Calculated properties

According to HSE06@PBE, K2AgAs [Cmcm] has a calculated maximum bandgap in the neighbourhood of the Fermi energy of 1.703 eV and a calculated E_gap (HOMO-LUMO) of 1.703 eV. At the DFT-LDA level, the (11-20) surface of Si2CGe [P3m1] (3.4 Å film) shows a work function φ of 4.70 eV. In the lab, HfN (Fm-3m) shows a work function of 3.7 eV. At the r²SCAN level, rock-salt HfN(001) surface (slab thickness = 11.3 Å) shows a work function φ of 2.11 eV. At the GGA-PBE level, B2 MgAu(110) surface (slab thickness = 14.0 Å) shows a ⟨d_NN⟩ of 2.836 angstrom, a slab thickness between the outermost nuclei of 11.72 angstrom and a smallest interatomic separation of 2.793 angstrom. At the r2SCAN+D3(BJ) level, the neutral O vacancy (V(O)) (site 2 of 2) in ordered SrZr0.5Ti0.5O3 [I4/m, tetragonal] (40-atom cell, chemical potentials of the pure elements) (remark: doubtful: it includes the strain energy of another functional's geometry) shows a formation enthalpy of 6.75 eV. At the PET-MAD-S 1.6+D3(BJ) (machine-learned potential) level, BiSbN2F2 [C2/c, monoclinic] shows a G_VRH of 40.09 GPa, an E_Hill of 101.8 GPa and a Poisson's ratio (Voigt–Reuss–Hill average) of 0.269. At the r²SCAN level, the (001) surface of ZnS [P42/mnm] (3.8 Å film) shows a surface energy per unit area of 0.50 J/m2. According to r²SCAN, In6Al(100) surface [C2/m, monoclinic] (slab thickness = 5.8 Å) has a mean density of states in a window of roughly ±0.2 eV centred on E_F of 0.461 states/eV per atom. At the GGA-PBEsol level, Sc2AlN3 [P21/m, monoclinic] shows a mean atomic volume of 10.2 Å3/atom. At the r2SCAN+rVV10 level, a sheet of TiSnSe4 [P21/m] (2 layers) shows a CBM depth below vacuum of 5.49 eV. According to GGA-PBEsol, K2PtH4(100) surface [I4/mmm, tetragonal] (slab thickness = 8.5 Å) has a slab thickness between the outermost nuclei of 7.881 angstrom and a smallest interatomic separation of 1.637 angstrom. According to HSE06@PBE, GaAlBAs3(11-20) surface [P3m1, trigonal] (slab thickness = 7.7 Å) has a CBM depth below vacuum of 3.99 eV.